Calculated properties

[r²SCAN+rVV10] P42/nmc Hf₀.₅Zr₀.₅O₂ containing 3.12 cation% Sr, compensating O vacancies on 1.56% and further uncompensated O vacancies on 3.12% of the O sites, stress-free, one quasi-random Zr16Hf15SrO61 cell (remark: not checked against measurements; the tetragonal cell is distorted, and is tetragonal only on average): bulk modulus (Voigt–Reuss–Hill average) = 201 GPa, Hill average of the shear modulus, μH = 77 GPa